DFT results

[PBEsol] hexagonal NbSi2 [#180], off-center B_Nb (remark: not checked against measurements; only metastable, as the same atoms are lower as a pair): defect formation energy relative to the lowest-energy B site at the Si-rich limit where a native defect becomes spontaneous = 0.82 eV